DFT results

| Crystal | Space group | Case | Theory | D(E) averaged from about 0.4 eV below to about 0.4 eV above EF [states/eV per atom] |
|---|---|---|---|---|
| hexagonal SrPd₃Au₂ | P6/mmm | neutral strontium-on-gold antisite defect, simulation box of 36 atoms | TASK | 0.377 |